Simulation summary

cubic ordered CaTe0.75S0.25 [Pm-3m, No. 221] by SCAN → energy of formation -1.9 eV per atom
rhombohedral VCoNiSi3 [R3m, No. 160], +0.75% strain applied along the [1-100] axis by PBEsol → median energy of the optical transitions 2.282 eV, energy relative to the unstrained cell 0.617 meV/atom, uniaxial stress, positive in tension 2.029 GPa
Nb2GaC MAX phase [P6_3/mmc, No. 194] by PET-OMat-S (machine-learned potential) → volume 15 Å³ per atom
Lu2S3 [Pnma], +2% uniaxial strain along [001], other dimensions held by PBEsol → hole mass (harmonic mean over directions) 0.511 m_e, energy relative to the unstrained cell 2.504 meV/atom, uniaxial stress, positive in tension 2.253 GPa